According to HSE06@PBE, a neutral aluminum-on-indium antisite defect in MgInAlO4 in Imma, no. 74 (simulation box of 28 atoms) has a calculated largest energy gap near the Fermi level of 4.462 eV and a calculated energy separation between the highest filled and lowest empty states of 4.462 eV.
At the DFT (r2SCAN) level, Y4AsPSe3 in P-6m2, no. 187 shows a formation energy per atom of -1.66 eV/atom.
According to DFT (PBE), the (11-20) surface of NiAgAl2 in R-3m (5.6 Å film) has a work function of 4.24 eV.
At the DFT (r2SCAN) level, WCr2P3(11-20) surface in P-6m2, no. 187 (d_slab = 6.2 Å) (remark: doubtful) shows a specific surface energy of 2.53 J m-2.
At the DFT (PBE) level, the (010) surface of Ni2GeSi in P21/m (6.9 Å film) shows a specific surface energy of 1.59 J m-2.
At the DFT (r2SCAN) level, CoIr in P4/mmm, no. 123 shows a magnetic moment per atom of 1.40 μB/atom.
At the DFT (PBEsol) level, Fe2P-type Pd2Si(10-10) surface (d_slab = 16.8 Å) shows a specific surface energy of 1.74 J m-2.
At the DFT (PBE) level, Cu2SnS3(010) surface in Cc, no. 9 (d_slab = 5.8 Å) shows a specific surface energy of 0.38 J m-2.
According to DFT (PBE), Sc4C3N in Pm-3m, no. 221 has a longitudinal sound velocity v_l (polycrystalline) of 8.588 km/s, an aggregate shear-wave velocity V_S of 4.847 km/s and a Debye temperature Θ_D from the average sound velocity of 691.9 K.
According to PBE+D3(BJ), a nanosheet of TiSeTe in P3m1, no. 156 (3L) (remark: doubtful) has a work function of 4.76 eV.
At the DFT (PBE) level, a neutral tungsten-on-molybdenum antisite defect (site 2 of 2) in WMo3Te8 in P-6m2, no. 187 (relative to the pure elements, supercell of 36 atoms) (remark: doubtful: it includes the strain energy of another functional's geometry) shows an E_form of 0.42 eV.
At the DFT (PBE) level, Fe3Co2Ni in P4/mmm, no. 123 (remark: without LO-TO splitting) shows a highest optical phonon frequency at Γ of 268 cm^-1.
At the DFT (PBEsol) level, TiO2(10-11) surface in P6222, no. 180 (d_slab = 3.9 Å) shows an ionization potential of 7.47 eV. In the lab, TiO2 (anatase, I41/amd) shows an ionisation energy of 7.3 eV (valence band maximum relative to vacuum).
At the DFT-LDA level, Sb3GaSe4Te2 in Cm, no. 8 shows a volume of 26.4 A^3/atom.
According to PBE+D3, LiHg in R-3m, no. 166 has a DOS within ~0.4 eV of E_F of 0.329 states/eV per atom.
At the DFT (PBE) level, Si6GeC5 in Pm shows a mass density of 3.352 g/cc, an avg. NN distance r_NN of 1.877 Å, a unit-cell parameter a of 5.752 Å, a b of 3.181 Å, a c-axis lattice parameter of 8.157 Å and an interaxial angle β in the conventional cell of 90.27 deg.
According to DFT (PBE), TaNbN(11-20) surface in P3m1, no. 156 (d_slab = 7.7 Å) (remark: doubtful: it includes the strain energy of another functional's geometry) has a specific surface energy of 2.61 J m-2.
At the DFT (PBEsol) level, Fe2PtCo(110) surface in Pmmm, no. 47 (d_slab = 6.3 Å) shows an avg. NN distance r_NN of 2.443 Å, a film thickness (nucleus to nucleus) of 4.326 Å and a shortest interatomic distance d_min of 2.344 Å.
At the DFT (PBEsol) level, CsYHgSe3(110) surface in Cmcm, no. 63 (d_slab = 12.2 Å) shows a specific surface energy of 0.35 J m-2.
According to MACE-MPA-0 (machine-learned potential), substitutional aluminum on the gallium site (next to 3 As and 1 Sb) in CuPt-type Ga2AsSb (1-in-14 replacement) has a substitution energy of -0.22 eV.
At the DFT (PBEsol) level, substitutional carbon on the nitrogen site (site 1 of 2) in β-Si3N4 in P63/m, no. 176 (1-in-16 replacement) shows a unit-cell parameter a of 7.710 Å, a c-axis lattice parameter of 2.913 Å, an average distance from the impurity site to the 3 nearest atoms of 1.818 Å and a volume change per atom of 1.421 %.
At the DFT-LDA level, substitutional ruthenium on the cobalt site in Be2MnCo in Fm-3m, no. 225 (1-in-8 replacement) (remark: doubtful: it includes the strain energy of another functional's geometry) shows a substitution energy of 0.56 eV.
At the PBE+rVV10L level, 2H-AlP(11-20) surface (d_slab = 7.8 Å) (remark: doubtful: it includes the strain energy of another functional's geometry) shows a specific surface energy of 0.94 J m-2.
At the DFT (PBEsol) level, ZrTiSi2(010) surface in Pmn21, no. 31 (d_slab = 20.3 Å) shows a DOS within ~0.2 eV of E_F of 0.495 states/eV per atom.
At the SevenNet-0 (machine-learned potential) level, TiSiO4(100) surface in Pmn21, no. 31 (d_slab = 8.5 Å) shows a specific surface energy of 1.25 J m-2.
At the PET-OMat-S (machine-learned potential) level, GaAlAs2 in C2, no. 5 shows a volume of 23.7 A^3/atom.
At the DFT-LDA level, Hf3TiO8(001) surface in Immm, no. 71 (d_slab = 10.0 Å) shows an avg. NN distance r_NN of 1.961 Å, a film thickness (nucleus to nucleus) of 9.200 Å and a shortest interatomic distance d_min of 1.777 Å.
According to HSE03, a nanosheet of ScNbP2Br2 in Pm, no. 6 (3L) (remark: doubtful) has an ionization potential of 5.91 eV.
At the DFT-LDA level, a sheet of HfSnSe3Te in Cm (2 layers) shows a calculated energy band gap of 0.00 eV.
According to DFT (PBE), WZ AlAs(11-20) surface (d_slab = 16.2 Å) has a specific surface energy of 0.64 J m-2.
At the rSCAN level, Se substituting for As in In5GaN4As2 in P31m (1 in 6) (remark: doubtful: it includes the strain energy of another functional's geometry) shows a substitution energy of -0.69 eV.
According to DFT (r2SCAN), substitutional niobium on the zirconium site in ferroelectric orthorhombic ZrO2 (25% Nb doping) has a M_tot per cell of 1 μB and a largest local spin magnetic moment μ_spin of 0.795 μB.